At the r2SCAN meta-GGA level, orthorhombic Mg4Ag11Be [Amm2] shows a net spin moment of 0.00 μ_B/atom.
According to HSEsol, rhombohedral Ag31Au(SO4)8Te8 [R3] has a cell volume per atom of 16.4 A^3/atom.
According to RPBE, Pd5Cu12As6 [P31m] (remark: +0.71 eV on another face) has a DFT (RPBE) adsorption energy for O* of 0.99 eV.
At the r2SCAN meta-GGA level, a (0001)-oriented trigonal LiYTe2 surface [P-3m1] shows an ionization potential of 3.79 eV.
At the r2SCAN meta-GGA level, trigonal Ti39N41 [P-3m1] shows a K0 of 294 GPa.
According to HSE06 hybrid DFT, monoclinic MgBe3SiN4 [P21/m] has a theoretical electronic band gap of 4.31 eV.
At the r2SCAN meta-GGA level, tetragonal LiMg4Pd2Pt4Tl [P4/nmm] shows a cell volume per atom of 15.6 A^3/atom.
According to r2SCAN+U, a (10-1)-oriented monoclinic TlTiTaO6 surface [P21/c] has a surface energy per unit area of 0.87 J m-2.
At the r2SCAN meta-GGA level, rhombohedral Sr7Ta2O12 [R32] shows a formation energy of -3.19 eV atom⁻¹.
According to r2SCAN+rVV10, triclinic MgMo3S4 [P1] has a ρ_calc of 5.14 g/cm³, a decomposition energy ΔEd (compound minus competing phases) of -6 meV atom⁻¹ and an E_coh per atom of 5.00 eV atom⁻¹.
According to r2SCAN+U, monoclinic Ti2WO7 [C2/m] has a net spin moment of 0.00 μ_B/atom.
According to r2SCAN meta-GGA, orthorhombic LiHg2GaSe4 [Pna21] has a net spin moment of 0.00 μ_B/atom.
Experimentally, Al2O3 (sapphire, R-3c) has a band gap of 9.25 eV. At the HSE06 hybrid DFT level, Rh2O3(II)-type Al2O3 shows a theoretical electronic band gap of 7.50 eV.
At the r2SCAN meta-GGA level, a (010)-oriented monoclinic Na2ZnSiO4 surface [Pc] shows a ΔE_ads of undissociated CH4 at the r²SCAN level of -0.17 eV.
At the r2SCAN meta-GGA level, Pb3HfO8 [P-421m] shows a ρ_calc of 9.39 g/cm³ and an E_coh per atom of 4.77 eV atom⁻¹.
According to r2SCAN meta-GGA, rhombohedral Ir2Si3S3 [R-3] has a cell volume per atom of 17.0 A^3/atom.
At the r2SCAN meta-GGA level, orthorhombic Hf4AlN2 [Cmcm] shows a net spin moment of 0.00 μ_B/atom.
At the r2SCAN+rVV10 level, the (0001) surface of BaPb2O3 [P-3] (against: GaAs) shows an IE (semilocal DFT) of 4.54 eV and a semilocal electron affinity χ = E_vac − EC of 2.13 eV.
At the DD-r2SCANH with spin-orbit coupling level, Tl2TeO3 [Pban] shows a theoretical electronic band gap of 3.51 eV.
According to r2SCAN+rVV10, triclinic SnNb2SeS4 [P-1] has a net spin moment of 0.00 μ_B/atom.
At the r2SCAN meta-GGA level, cubic Ag3TaS4 [P-43n] shows a net spin moment of 0.00 μ_B/atom.
At the r2SCAN meta-GGA level, tetragonal CsRh28Te4 [P4/mmm] shows a K0 of 68 GPa.
At the r2SCANh level, Ag2WSe4 [I-42m] shows a theoretical smallest direct gap of 2.03 eV, a theoretical band gap in the presence of spin-orbit coupling of 1.64 eV, a ρ_calc of 5.99 g/cm³ and a decomposition energy ΔEd (compound minus competing phases) of 47 meV atom⁻¹.
According to r2SCAN meta-GGA, tetragonal Cr2SnO6 [P42/mnm] has a largest local moment of 1.80 μ_B, a saturation magnetisation μ_0M_s of 0.50 T, a magnitude of the spin polarisation P at the Fermi energy of 100 % and an energy change from FM to the most stable non-FM ordering of 36 meV per magnetic atom.